ReF6 (No. 148) by vdW-DF2 -> near-Fermi-level density of states (DOS, window half-width ≈ 0.2 eV) 1.002 states/eV per atom, spin polarisation of the electronic states near the Fermi level 99.66 %, highest spin magnetic moment among all atomic sites 0.708 μ_B
ScCu7O12 (No. 204) by MACE-MPA-0 (machine-learned potential) -> longitudinal sound velocity vl (polycrystalline) 6.565 km s⁻¹, transverse wave speed cT in a polycrystalline solid 3.018 km s⁻¹, Debye temperature from elastic constants 473.9 K